Computed values

compound & space group & case & theory & result \\
\hline
In$_{3}$Ni$_{3}$Mg$_{2}$ & P6$_{3}$/mcm & - & BLYP & D(E) averaged from about 0.4 eV below to about 0.4 eV above E$_{F}$ 0.374 states/eV per atom \\
Y$_{4}$C$_{2}$Te & R-3m & (11-20)-oriented surface, 5.5 Å slab & GGA-PBEsol & WF 3.10 eV \\